Simulation summary

Task: estimate the PBEsol on HSE06 geometries result for Hg substituting for Si in β-silicon nitride (charge -1, spin 1/2, about Cs symmetry, nucleus: N with 2 Si at 1.66 Å and 1 Hg at 2.07 Å, 3.19 Å from the atom with the most spin).
Answer: isotropic ¹⁴N hyperfine coupling a 12.1 MHz, axial ¹⁴N hyperfine coupling b (A∥ = a + 2b) 5.09 MHz, quadrupole coupling eQVzz/h of ¹⁴N -2.22 MHz and net spin on the atom (in its Voronoi cell) 0.104 electrons

Task: estimate the HSE result for B on Al's site next to Be on Al's site in wurtzite AlN (P63mc) (charge 0, spin 1/2, about C1 symmetry, nucleus: N with 1 B at 1.67 Å and 3 Al at 1.93 to 1.94 Å, 2.5 Å from the atom with the most spin).
Answer: isotropic ¹⁴N hyperfine coupling a 15.4 MHz, axial ¹⁴N hyperfine coupling b (A∥ = a + 2b) 4.71 MHz, quadrupole coupling eQVzz/h of ¹⁴N 1.58 MHz, field-gradient asymmetry η 0.22, net spin on the atom (in its Voronoi cell) 0.086 electrons and net s spin on the atom (in its PAW sphere) 0.006 electrons

Task: estimate the HSE result for B substituting for Ga next to Li substituting for Ga in gallium nitride (charge -1, spin 1/2, about C1 symmetry, nucleus: N with 1 B at 1.65 Å and 3 Ga at 2.00 to 2.01 Å, 2.51 Å from the atom with the most spin).
Answer: isotropic ¹⁴N hyperfine coupling a 15.7 MHz, axial ¹⁴N hyperfine coupling b (A∥ = a + 2b) 4.02 MHz, quadrupole coupling eQVzz/h of ¹⁴N 0.88 MHz, field-gradient asymmetry η 0.36, net spin on the atom (in its Voronoi cell) 0.075 electrons and net s spin on the atom (in its PAW sphere) 0.006 electrons

Task: estimate the DD-PBE0 on HSE06 geometries result for Be substituting for B next to a N-site vacancy in hexagonal boron nitride (at the measured lattice, charge +1, spin 1/2, about Cs symmetry, nucleus: N with 3 B at 1.38 to 1.48 Å, 1.38 Å from the atom with the most spin, mean of 2 alike, the lower in isotropic coupling's size of 2 such) (remark: this charge is never the stable one).
Answer: isotropic ¹⁴N hyperfine coupling a 4.53 MHz, axial ¹⁴N hyperfine coupling b (A∥ = a + 2b) 1.66 MHz, quadrupole coupling eQVzz/h of ¹⁴N 0.69 MHz and net spin on the atom (in its Voronoi cell) 0.015 electrons